* BiSb [R3m], (11-20) surface, 11.2 Å film: rSCAN ionization energy 4.64 eV
* Al4N3F3 [C2], (100) surface, 12.3 Å film: DFT-PBE ionization energy 4.74 eV
* 4H-silicon carbide, (10-10) slab, 5.3 Å thick hydrogen-passivated film: DFT (r2SCAN) ionization energy 5.30 eV
* α-TiNI [Pmmn], sheet, 1 layer: DFT (r2SCAN) ionization energy 5.48 eV
* SnGeSi [C2/m], (100) surface, 12.4 Å film, hydrogen-capped: DFT-PBE ionization energy 4.46 eV
* lanthanum yttrium oxide [P3m1, No. 156], (11-20) slab, 3.8 Å thick: DFT-PBE ionization energy 4.38 eV
* AlB3N4 [P3m1, No. 156], (11-20) slab, 5.4 Å thick: hybrid DFT (HSE06) ionization energy 6.31 eV
* CdCl2-type CoCl2 [R-3m], sheet, 2 layers: rVV10 ionization energy 6.59 eV